First-principles data

According to LDA, a nanosheet of HfS3 (P21/m, monoclinic) (2L) has an EA of 5.10 eV.
According to PBE+D3(BJ), a nanosheet of H3OF (Pnma, orthorhombic) (2L) has an EA of 1.89 eV.
At the LDA+U level, TiO2(0 0 1) (Pnma, orthorhombic) (film thickness 13.5 Å) shows an EA of 3.81 eV. As measured, TiO2 (phase not stated) has an electron affinity of 4 eV.
According to PBE, Zn5S2Se3(1 0 0) (I-4m2, tetragonal) (film thickness 8.0 Å) has an EA of 3.82 eV.
According to r2SCAN, thortveitite-type Mg2As2O7(1 1 0) (film thickness 15.3 Å) has an EA of 3.85 eV.
According to PBE, Pb3SSe2(0 0 1) (Immm, orthorhombic) (film thickness 13.0 Å) has an EA of 3.73 eV.
At the PBEsol level, a sheet of La2N2IBr (remark: doubtful) shows an EA of 4.57 eV.
According to HSE06@PBE, a nanosheet of SnSSe (P63mc, hexagonal) (2L) (remark: doubtful) has an EA of 5.50 eV.
At the LDA level, Ga2In3P3As2(0 1 0) (Imm2, orthorhombic) (film thickness 4.0 Å) shows an EA of 4.05 eV.
According to r²SCAN+rVV10, a sheet of SnGeSe2 has an EA of 3.92 eV.
According to LDA, α-GaLiO2(11-20) (film thickness 5.8 Å) has an EA of 3.66 eV.
According to PBE+D3(BJ), a sheet of HfZrSSe3 (Pm) (2 layers) has an EA of 5.20 eV.
At the HSE06@PBE level, a nanosheet of GaInSSe (R3m, rhombohedral) (1L) (remark: doubtful) shows an EA of 4.16 eV.
At the PBEsol level, Sb4Se3Te3(0 1 0) (C2/m, monoclinic) (film thickness 8.3 Å) shows an EA of 4.09 eV.
At the r2SCAN level, B2NAs(0 1 0) (C2/m, monoclinic) (film thickness 6.6 Å) shows an EA of 4.78 eV.
According to PBE, the (100) surface of Al5P3As2 (Imm2) (7.9 Å film) has an EA of 4.24 eV.